With r²SCAN, we obtain for Mg2NbN3 [C2/c] a theoretical density of 4.14 g/cm3, an E_hull (compound itself excluded from the hull) of -165 meV per atom and a cohesive energy of the solid of 5.28 eV atom⁻¹.